Simulation summary

r²SCAN+rVV10 run on (110) B2 CoAl surface finished: work function Φ = 5.0 eV
r2SCAN meta-GGA run on (10-2) Pt4Cu5Al surface in P-1 finished: work function Φ = 5.1 eV
GGA-PBEsol run on Hf3O in R-3c, (0001) surface finished: work function Φ = 4.3 eV
r2SCAN meta-GGA run on (112) ZrNiIr surface in Imma, non-spin-polarized finished: work function Φ = 4.3 eV